Simulation summary

OH-terminated amorphous SiO₂ (4.1 OH nm⁻²), reaction Ru(tmm)(CO)3 → Ru(tmm)(CO)2* + CO (Ru(tmm)(CO)3 = tricarbonyl(trimethylenemethane)ruthenium) at a full inhibitor layer of (3-aminopropyl)triethoxysilane (bound by APTES + H* → SiC7H18NO2* + C2H6O; 1.4 per nm²), less one molecule per cell,, 1.45 nm² supercell | optB88-vdW//r²SCAN+rVV10 (remark: not checked against measurements; one patch of a glass that a learned potential made; the slab has a lower form) | transition-state energy (relative to the separated reactants) 0.74 eV | activation barrier (from the adsorbed state) 1.73 eV | shift of the transition-state energy by the inhibitor (inhibited less uninhibited surface, each at its best site) 0.04 eV | reaction energy (from the separated reactants to the adsorbed products) 0.48 eV | reaction energy (from the separated reactants to the separated products) 0.90 eV